Formula & Symmetry & Case & Theory & Remark & Result \\
\hline
CrTl$_{2}$NaCl$_{6}$ & P$\bar{3}$m1, no. 164 & - & PBEsol+DMFT & - & largest persistent d-electron local moment in the paramagnet 3.054 μB; largest instantaneous d-shell magnetic moment 3.213 μB \\
SnPt$_{9}$Mn$_{2}$ & P4/mmm, no. 123 & vanadium on the Mn site, 1 in 4 & PBEsol+DMFT & - & largest persistent d-electron local moment in the paramagnet 4.031 μB; largest instantaneous d-shell magnetic moment 4.121 μB \\
Ni$_{5}$Fe & P4/mmm, no. 123 & (110) surface, 3.5 Å film & PBEsol+DMFT & - & largest persistent d-electron local moment in the paramagnet 2.829 μB; largest instantaneous d-shell magnetic moment 2.945 μB \\
MnMo$_{6}$Te$_{6}$ & C2/m, no. 12 & neutral Te on the Mo site (site 2 of 3), 26-atom cell & PBEsol+DMFT & not the ground state & largest persistent d-electron local moment in the paramagnet 4.094 μB; largest instantaneous d-shell magnetic moment 4.157 μB \\
AlCo$_{2}$Mn & Fm$\bar{3}$m, no. 225 & Cu on the Co site, 25% Cu & PBEsol+DMFT & - & largest persistent d-electron local moment in the paramagnet 3.244 μB; largest instantaneous d-shell magnetic moment 3.458 μB \\
Ta$_{4}$SrO$_{11}$ & P6$_{3}$22, no. 182 & Cu on the Ta site (site 1 of 2), 1 in 8 & PBEsol+DMFT & - & largest persistent d-electron local moment in the paramagnet 0.014 μB; largest instantaneous d-shell magnetic moment 0.973 μB \\
Ti$_{6}$NO & R$\bar{3}$, no. 148 & - & PBEsol+DMFT & - & largest persistent d-electron local moment in the paramagnet 0.090 μB; largest instantaneous d-shell magnetic moment 1.613 μB \\
RhNi3Ag2 & P1 & - & PBEsol+DMFT & - & largest persistent d-electron local moment in the paramagnet 0.388 μB; largest instantaneous d-shell magnetic moment 1.219 μB \\
Cr4SnSe8 & F-43m & neutral Cr vacancy, 26-atom cell & PBEsol+DMFT & - & largest persistent d-electron local moment in the paramagnet 3.135 μB; largest instantaneous d-shell magnetic moment 3.374 μB \\
LaNiO3 & R-3c & - & PBEsol+DMFT & - & largest persistent d-electron local moment in the paramagnet 0.570 μB; largest instantaneous d-shell magnetic moment 1.356 μB \\
PdMgO$_{3}$ & R$\bar{3}$, no. 148 & - & PBEsol+DMFT & - & largest persistent d-electron local moment in the paramagnet 0.029 μB; largest instantaneous d-shell magnetic moment 1.103 μB \\
YZrCo2 & P4/mmm & - & PBEsol+DMFT & - & largest persistent d-electron local moment in the paramagnet 0.381 μB; largest instantaneous d-shell magnetic moment 1.467 μB; quasiparticle mass renormalisation 1.658 \\
AuNi & - & (001) slab, about 14 Å thick & PBEsol+DMFT & - & largest persistent d-electron local moment in the paramagnet 0.416 μB; largest instantaneous d-shell magnetic moment 1.027 μB; quasiparticle mass renormalisation 2.665 \\
La2RuCo3 & P63/mmc & - & PBEsol+DMFT & - & largest persistent d-electron local moment in the paramagnet 0.327 μB; largest instantaneous d-shell magnetic moment 1.525 μB; quasiparticle mass renormalisation 1.538 \\
Al$_{2}$Mn$_{3}$B$_{2}$ & Cmmm, no. 65 & - & PBEsol+DMFT & - & largest persistent d-electron local moment in the paramagnet 1.678 μB; largest instantaneous d-shell magnetic moment 2.379 μB \\
Al$_{5}$AgCoRu$_{3}$ & Cm, no. 8 & neutral Ru vacancy (next to 1 Ag, 7 Al, 2 Co and 4 Ru), 30-atom cell & PBEsol+DMFT & - & largest persistent d-electron local moment in the paramagnet 1.730 μB; largest instantaneous d-shell magnetic moment 1.939 μB \\
AlCo$_{6}$Ti & P4/mmm, no. 123 & - & PBEsol+DMFT & - & largest persistent d-electron local moment in the paramagnet 0.676 μB; largest instantaneous d-shell magnetic moment 1.610 μB \\
Co$_{8}$Fe$_{3}$Cr & Cm, no. 8 & - & PBEsol+DMFT & - & largest persistent d-electron local moment in the paramagnet 1.085 μB; largest instantaneous d-shell magnetic moment 2.107 μB; quasiparticle mass renormalisation 1.911 \\
NiRh$_{2}$ & P$\bar{3}$m1, no. 164 & (10$\bar{1}$0) surface, 4.6 Å film & PBEsol+DMFT & - & largest persistent d-electron local moment in the paramagnet 0.554 μB; largest instantaneous d-shell magnetic moment 1.336 μB; quasiparticle mass renormalisation 1.781 \\
TbRh2B2C & I4/mmm & (100) surface, 3.8 Å film & PBEsol+DMFT & - & largest persistent d-electron local moment in the paramagnet 0.046 μB; largest instantaneous d-shell magnetic moment 1.192 μB; quasiparticle mass renormalisation 1.061 \\
3R-silver indium oxide & - & Nb on the Ag site, 1 in 7 & PBEsol+DMFT & - & largest persistent d-electron local moment in the paramagnet 1.917 μB; largest instantaneous d-shell magnetic moment 2.223 μB \\
AlFe$_{2}$W & P4/mmm, no. 123 & - & PBEsol+DMFT & - & largest persistent d-electron local moment in the paramagnet 0.358 μB; largest instantaneous d-shell magnetic moment 1.718 μB \\
Na$_{2}$H$_{4}$NiSe$_{2}$O$_{10}$ & P$\bar{1}$, no. 2 & - & PBEsol+DMFT & - & largest persistent d-electron local moment in the paramagnet 1.880 μB; largest instantaneous d-shell magnetic moment 1.912 μB \\
RhLi$_{2}$K$_{2}$O$_{4}$ & C2/m, no. 12 & - & PBEsol+DMFT & - & largest persistent d-electron local moment in the paramagnet 0.759 μB; largest instantaneous d-shell magnetic moment 1.414 μB \\